Compound  System  Theory  Remark  Result
thermal ALD of CuAl on Al/Cu-terminated η2-CuAl(001) (axes b < c < a) from [Cu(Me-amd)]2, then AlH(CH3)2  doses: 10 Pa for 2 s then 100 Pa for 10 s, with 5 s purges, Me-amd: N,N'-dimethylacetamidinate  a mean-field microkinetic model on RPBE//rev-vdW-DF2 (worse than guessing on published processes)  this model missed its lab check; growth from the precursor alone may be false; the precursor already loosens a ligand as it lands; the model has no sink for the precursor's carbon, so any that stays limits growth; the cycles deposit an excess of the co-reactant's metal, off the film's composition; the amount may depend on the film's assumed reach; the co-reactant alone keeps depositing its own metal  net Al growth per cycle (100 °C) 42 atoms/nm²; net Cu growth per cycle (100 °C) 5.4 atoms/nm²
thermal ALD of ZrAl3 on Al-terminated D023-ZrAl3(110) from Zr(N(CH3)2)3Cp, then Al(CH3CH(CH2)CH3)3  doses: 10 Pa for 2 s then 100 Pa for 10 s, with 5 s purges  a mean-field microkinetic model on r²SCAN+rVV10//rev-vdW-DF2 (worse than guessing on published processes)  this model missed its lab check; the model has no sink for the precursor's carbon, so any that stays limits growth; the cycles deposit an excess of the co-reactant's metal, with solid AlN favoured; the co-reactant alone keeps depositing its own metal; not yet steady  net Al growth per cycle (300 °C) 2600 atoms/nm²; net Zr growth per cycle (300 °C) 0.00 atoms/nm²
thermal ALD of CuAl2 on Al/Cu-terminated θ-CuAl2(101) from [Cu(iPr-amd)]2, then AlI3, then H2  doses: 10 Pa for 2 s then 100 Pa for 10 s then 100 Pa for 10 s, with 5 s purges, iPr-amd: N,N'-diisopropylacetamidinate  a mean-field microkinetic model on RPBE//rev-vdW-DF2 (worse than guessing on published processes)  this model missed its lab check; growth from the precursor alone may be false; the precursor already loosens a ligand as it lands; the model has no sink for the precursor's carbon, so any that stays limits growth; saturation is unsure, as dense layers rebuild the surface; self-limited growth, off the film's composition, with solid C favoured; not yet steady  net Al growth per cycle (200 °C) 0.00 atoms/nm²; net Cu growth per cycle (200 °C) 0.32 atoms/nm²
thermally activated (plasma-free) ALD of Al3Ta on Al3Ta(110) with Al termination, exposures in the order TaCl5, Al(CH3)2Cl, H2  doses: 10 Pa for 2 s then 100 Pa for 10 s then 100 Pa for 10 s, with 5 s purges  a mean-field microkinetic model on optB88-vdW//rev-vdW-DF2 (worse than guessing on published processes)  this model missed its lab check; saturation is unsure, as dense layers rebuild the surface; no growth of Al3Ta, with solid TaC favoured; that may be false, as this functional puts deposition too far uphill  net Al growth per cycle (200 °C) 0.00 atoms/nm²; net Ta growth per cycle (200 °C) 0.00 atoms/nm²
thermal ALD of IrAl on Al/Ir-terminated IrAl(110) using Ir(CH2CHCH2)(CO)3 and then Al(CH3)3  doses: 10 Pa for 2 s then 100 Pa for 10 s, with 5 s purges  a mean-field microkinetic model on rev-vdW-DF2 (worse than guessing on published processes)  this model missed its lab check; growth from the precursor alone may be false; the model has no sink for the precursor's carbon, so any that stays limits growth; no growth of IrAl, with solid C favoured; that may be false, as this functional puts deposition too far uphill; the co-reactant alone keeps depositing its own metal  net Al growth per cycle (300 °C) 0.67 atoms/nm²
Ni(iPr-DAD)2/AlH(CH3)2 thermal ALD of NiAl on Al-terminated NiAl(100)  doses: 10 Pa for 2 s then 100 Pa for 10 s, with 5 s purges, iPr-dad: 1,4-diisopropyl-1,4-diazabutadiene  a mean-field microkinetic model on optB88-vdW//rev-vdW-DF2 (worse than guessing on published processes)  this model missed its lab check; the model has no sink for the precursor's carbon, so any that stays limits growth; the cycles deposit an excess of the co-reactant's metal, with solid AlN favoured; the co-reactant alone keeps depositing its own metal  net Al growth per cycle (100 °C) 70 atoms/nm²; net Ni growth per cycle (100 °C) 0.00 atoms/nm²; net Al growth per cycle (200 °C) 9800 atoms/nm²; net Ni growth per cycle (200 °C) 0.00 atoms/nm²; net Al growth per cycle (300 °C) 140000 atoms/nm²; net Ni growth per cycle (300 °C) 0.00 atoms/nm²